Simulation summary

[r²SCAN] Ta3Mo [I4/mmm, no. 139], (100) surface, 9.2 Å film: calculated band-gap energy = 0.00 eV
[WC] Cd2Zn3S3Se2 [Imm2, no. 44]: calculated band-gap energy = 1.15 eV
[HSE12s] Ag4Cu [R-3m], (10-11) surface, 9.8 Å film: calculated band-gap energy = 0.00 eV
[PBEsol] MoCS [Cmc2_1, no. 36], (010) surface, 20.2 Å film: calculated band-gap energy = 0.00 eV